Simulation summary

GaAl2B2N5 (Imm2)
functional: optPBE-vdW
Voigt–Reuss–Hill shear modulus: 156.9 GPa
E_VRH: 384.6 GPa
νH: 0.225
theoretical Vickers hardness (Hv, empirical model): 23.70 GPa
polycrystalline longitudinal sound velocity: 10.46 km s⁻¹

MgSrS₂ (#123)
functional: PET-OMAD-S (machine-learned potential)
Voigt–Reuss–Hill shear modulus: 37.96 GPa
E_VRH: 94.09 GPa
elastic stiffness coefficient c11: 107.5 GPa
elastic stiffness coefficient c12: 49.18 GPa
elastic stiffness coefficient c13: 23.10 GPa
elastic stiffness coefficient c33: 135.5 GPa

Al₅CuCo (#8)
functional: EAM (force field)
Voigt–Reuss–Hill shear modulus: 37.27 GPa
E_VRH: 98.70 GPa
νH: 0.324
polycrystalline longitudinal sound velocity: 5.967 km s⁻¹
vt (polycrystal): 3.042 km s⁻¹
Debye temperature (elastic): 410.0 K

Ti3Mo2Rh (P4/mmm)
functional: PET-OMAD-S (machine-learned potential)
Voigt–Reuss–Hill shear modulus: 41.30 GPa
E_VRH: 114.8 GPa
elastic stiffness coefficient c11: 238.2 GPa
elastic stiffness coefficient c12: 154.5 GPa
elastic stiffness coefficient c13: 126.8 GPa
elastic stiffness coefficient c33: 268.7 GPa

Al₂NiCo₂Mo (#107)
functional: SevenNet-l3i5 (machine-learned potential)
Voigt–Reuss–Hill shear modulus: 69.64 GPa
E_VRH: 187.1 GPa
highest phonon frequency at q = 0 for the cell used in the calculation: 392.2 cm^-1
energy relative to the composition-weighted average of MoNi₃Al₂ and MoCo₃Al₂ in their P4/mmm forms: -5.154 meV per atom
νH: 0.343
polycrystalline longitudinal sound velocity: 6.319 km s⁻¹

CuRb₄KO₂Se (#123)
functional: MACE-MPA-0 (machine-learned potential)
Voigt–Reuss–Hill shear modulus: 11.10 GPa
E_VRH: 28.50 GPa
elastic stiffness coefficient c11: 37.22 GPa
elastic stiffness coefficient c12: 7.65 GPa
elastic stiffness coefficient c13: 14.30 GPa
elastic stiffness coefficient c33: 58.53 GPa

MgHfGeO5 (Cmc21)
functional: MACE-MPA-0 (machine-learned potential)
Voigt–Reuss–Hill shear modulus: 62.53 GPa
E_VRH: 161.2 GPa
highest phonon frequency at q = 0 for the cell used in the calculation: 723.4 cm^-1
energy relative to the composition-weighted average of MgGe₂O₅ and MgHf₂O₅ in their Cmcm forms: 41.89 meV per atom
νH: 0.289
polycrystalline longitudinal sound velocity: 5.929 km s⁻¹

Ba2AuP (R-3m)
functional: PBEsol
Voigt–Reuss–Hill shear modulus: 14.93 GPa
E_VRH: 38.41 GPa
elastic stiffness coefficient c11: 53.22 GPa
elastic stiffness coefficient c12: 17.68 GPa
elastic stiffness coefficient c13: 24.26 GPa

Sc₂CF₂ (#164)
functional: PET-MAD-S 1.6 (machine-learned potential)
Voigt–Reuss–Hill shear modulus: 46.79 GPa
E_VRH: 109.6 GPa
elastic stiffness coefficient c11: 245.3 GPa
elastic stiffness coefficient c12: 53.88 GPa
elastic stiffness coefficient c13: 29.86 GPa
elastic stiffness coefficient c33: 28.28 GPa

Al₃NiMn₂ (#123)
functional: MACE-MPA-0 (machine-learned potential)
Voigt–Reuss–Hill shear modulus: 74.72 GPa
E_VRH: 189.8 GPa
elastic stiffness coefficient c11: 239.8 GPa
elastic stiffness coefficient c12: 77.61 GPa
elastic stiffness coefficient c13: 115.4 GPa
elastic stiffness coefficient c33: 156.3 GPa

ScHgZnAl (F-43m)
functional: PBEsol
Voigt–Reuss–Hill shear modulus: 11.41 GPa
E_VRH: 32.79 GPa
elastic stiffness coefficient c11: 91.43 GPa
elastic stiffness coefficient c12: 85.14 GPa
elastic stiffness coefficient c44: 24.91 GPa
νH: 0.437

Lu2SbO2 (I4/mmm)
functional: MACE-MPA-0 (machine-learned potential)
Voigt–Reuss–Hill shear modulus: 38.89 GPa
E_VRH: 102.6 GPa
elastic stiffness coefficient c11: 143.9 GPa
elastic stiffness coefficient c12: 71.21 GPa
elastic stiffness coefficient c13: 53.53 GPa
elastic stiffness coefficient c33: 213.1 GPa

GaBr₂I (#2)
functional: BEEF-vdW
Voigt–Reuss–Hill shear modulus: 2.94 GPa
E_VRH: 7.51 GPa
νH: 0.276

RuIrCu (P4/nmm)
functional: PET-OMat-S (machine-learned potential)
Voigt–Reuss–Hill shear modulus: 124.8 GPa
E_VRH: 317.0 GPa
elastic stiffness coefficient c11: 463.8 GPa
elastic stiffness coefficient c12: 99.05 GPa
elastic stiffness coefficient c13: 169.9 GPa
elastic stiffness coefficient c33: 285.9 GPa

Rh₄SbAs₃Se₄ (#146)
functional: SevenNet-l3i5+D3(BJ) (machine-learned potential)
Voigt–Reuss–Hill shear modulus: 45.20 GPa
E_VRH: 122.4 GPa
highest phonon frequency at q = 0 for the cell used in the calculation: 240.8 cm^-1
energy relative to the composition-weighted average of RhSbSe and RhAsSe in their P213 forms: 11.12 meV per atom
νH: 0.354
polycrystalline longitudinal sound velocity: 4.926 km s⁻¹

CuLuSrSe₂S (#36)
functional: PET-OMAD-S (machine-learned potential)
Voigt–Reuss–Hill shear modulus: 28.57 GPa
E_VRH: 72.26 GPa
highest phonon frequency at q = 0 for the cell used in the calculation: 272.0 cm^-1
energy relative to the composition-weighted average of SrLuCuSe₃ and SrLuCuS₃ in their Cmcm forms: 3.957 meV per atom
νH: 0.265
polycrystalline longitudinal sound velocity: 3.737 km s⁻¹

Mn2OsAl3 (P4/mmm)
functional: r2SCAN
remark: doubtful
Voigt–Reuss–Hill shear modulus: 90.71 GPa
E_VRH: 223.6 GPa
elastic stiffness coefficient c11: 214.3 GPa
elastic stiffness coefficient c12: 118.2 GPa
elastic stiffness coefficient c13: 88.05 GPa
elastic stiffness coefficient c33: 235.8 GPa

GaSbSe₄ (#112)
functional: PET-OMat-S+D3(BJ) (machine-learned potential)
Voigt–Reuss–Hill shear modulus: 5.30 GPa
E_VRH: 14.23 GPa
elastic stiffness coefficient c11: 42.44 GPa
elastic stiffness coefficient c12: -0.89 GPa
elastic stiffness coefficient c13: 8.42 GPa
elastic stiffness coefficient c33: 21.23 GPa

Mo₄Ti₂Nb₃ (#164)
functional: MACE-MPA-0 (machine-learned potential)
Voigt–Reuss–Hill shear modulus: 49.39 GPa
E_VRH: 136.3 GPa
elastic stiffness coefficient c11: 257.1 GPa
elastic stiffness coefficient c12: 143.9 GPa
elastic stiffness coefficient c13: 167.1 GPa
elastic stiffness coefficient c33: 237.3 GPa

cotunnite-type BaH₂
functional: PET-OMAD-S (machine-learned potential)
Voigt–Reuss–Hill shear modulus: 15.04 GPa
E_VRH: 38.50 GPa
νH: 0.280
polycrystalline longitudinal sound velocity: 3.356 km s⁻¹
vt (polycrystal): 1.856 km s⁻¹
Debye temperature (elastic): 236.4 K

Li₄K₄SeS₃ (#107)
functional: PET-OMAD-S (machine-learned potential)
Voigt–Reuss–Hill shear modulus: 17.28 GPa
E_VRH: 42.98 GPa
highest phonon frequency at q = 0 for the cell used in the calculation: 405.4 cm^-1
energy relative to the composition-weighted average of KLiSe and KLiS in their P4/nmm forms: 3.639 meV per atom
νH: 0.244
polycrystalline longitudinal sound velocity: 4.718 km s⁻¹

Sn₂Mg₂GeO₈ (#5)
functional: SevenNet-l3i5 (machine-learned potential)
Voigt–Reuss–Hill shear modulus: 51.18 GPa
E_VRH: 134.6 GPa
highest phonon frequency at q = 0 for the cell used in the calculation: 653.1 cm^-1
energy relative to the composition-weighted average of Mg₂Ge₃O₈ and Mg₂Sn₃O₈ in their C2/m forms: 12.90 meV per atom
νH: 0.315
polycrystalline longitudinal sound velocity: 6.100 km s⁻¹

AlCdNiZr (#187)
functional: SevenNet-0 (machine-learned potential)
Voigt–Reuss–Hill shear modulus: 22.67 GPa
E_VRH: 63.10 GPa
elastic stiffness coefficient c11: 140.2 GPa
elastic stiffness coefficient c12: 110.6 GPa
elastic stiffness coefficient c13: 73.04 GPa
elastic stiffness coefficient c33: 108.9 GPa

Sn2HgO2Cl2 (C2/m)
functional: LDA
remark: doubtful: it relaxed to a cell whose proportions differ from the given one's by over 8%
Voigt–Reuss–Hill shear modulus: 15.49 GPa
E_VRH: 41.15 GPa
highest phonon frequency at q = 0 for the cell used in the calculation: 485.8 cm^-1
νH: 0.329
polycrystalline longitudinal sound velocity: 3.043 km s⁻¹
vt (polycrystal): 1.537 km s⁻¹

Sn₂CaSr₅O₂ (#139)
functional: PBEsol
Voigt–Reuss–Hill shear modulus: 40.46 GPa
E_VRH: 95.76 GPa
highest phonon frequency at q = 0 for the cell used in the calculation: 337.5 cm^-1
energy relative to the composition-weighted average of Ca₃SnO and Sr₃SnO in their Pm-3m forms: 10.36 meV per atom
νH: 0.183
polycrystalline longitudinal sound velocity: 4.651 km s⁻¹

Zn₄Pd₂La₃Ca (#5)
functional: PET-OMAD-S (machine-learned potential)
Voigt–Reuss–Hill shear modulus: 20.30 GPa
E_VRH: 54.99 GPa
highest phonon frequency at q = 0 for the cell used in the calculation: 242.7 cm^-1
energy relative to the composition-weighted average of Ca₂PdZn₂ and La₂PdZn₂ in their Immm forms: 14.94 meV per atom
νH: 0.354
polycrystalline longitudinal sound velocity: 3.570 km s⁻¹

AlInZn₃Se₃S₃ (#1)
functional: PET-OMat-S (machine-learned potential)
Voigt–Reuss–Hill shear modulus: 23.31 GPa
E_VRH: 58.61 GPa
highest phonon frequency at q = 0 for the cell used in the calculation: 413.6 cm^-1
energy relative to the composition-weighted average of Zn₃InAlSe₆ and Zn₃InAlS₆ in their R3 forms: 1.316 meV per atom
νH: 0.257
polycrystalline longitudinal sound velocity: 4.109 km s⁻¹

Al₂TeSe (#5)
functional: SevenNet-l3i5 (machine-learned potential)
Voigt–Reuss–Hill shear modulus: 32.54 GPa
E_VRH: 81.29 GPa
highest phonon frequency at q = 0 for the cell used in the calculation: 274.0 cm^-1
energy relative to the composition-weighted average of AlTe and AlSe in their Fm-3m forms: 6.661 meV per atom
νH: 0.249
polycrystalline longitudinal sound velocity: 4.492 km s⁻¹

Y3Zn2Si (P4/mmm)
functional: SevenNet-0 (machine-learned potential)
Voigt–Reuss–Hill shear modulus: 20.76 GPa
E_VRH: 56.66 GPa
elastic stiffness coefficient c11: 90.65 GPa
elastic stiffness coefficient c12: 64.91 GPa
elastic stiffness coefficient c13: 57.09 GPa
elastic stiffness coefficient c33: 89.36 GPa

SnZn₂AuSr (#107)
functional: SevenNet-l3i5 (machine-learned potential)
Voigt–Reuss–Hill shear modulus: 6.47 GPa
E_VRH: 18.66 GPa
elastic stiffness coefficient c11: 67.28 GPa
elastic stiffness coefficient c12: 37.26 GPa
elastic stiffness coefficient c13: 51.51 GPa
elastic stiffness coefficient c33: 70.47 GPa

RhAsSe (#29)
functional: PBEsol
Voigt–Reuss–Hill shear modulus: 88.97 GPa
E_VRH: 223.2 GPa
νH: 0.254
polycrystalline longitudinal sound velocity: 5.732 km s⁻¹
vt (polycrystal): 3.291 km s⁻¹

In₄P₂BiSb (#115)
functional: PBEsol
Voigt–Reuss–Hill shear modulus: 20.56 GPa
E_VRH: 54.24 GPa
elastic stiffness coefficient c11: 80.46 GPa
elastic stiffness coefficient c12: 29.93 GPa
elastic stiffness coefficient c13: 39.34 GPa
elastic stiffness coefficient c33: 70.59 GPa